Computed values

Crystal & Space group & Method & Energy of formation [eV per atom] \\
\hline
monoclinic SrCo3(P2O7)2 & No. 14 & r²SCAN+U & -2.40 \\
ZrW2O7 & P21/c & r²SCAN+rVV10 & -2.63 \\
trigonal Li7Ni2N3 & No. 164 & DFT (r2SCAN) & -0.42 \\
orthorhombic InTi2RuO5 & No. 51 & r²SCAN+U & -2.46 \\